Simulation summary

(11-20)-oriented CaPtAl2 surface (space group R3m, no. 160), 10.8 Å film
functional: DFT-HSE06
remark: doubtful: it includes the strain energy of another functional's geometry
surface energy: 1.23 J/m²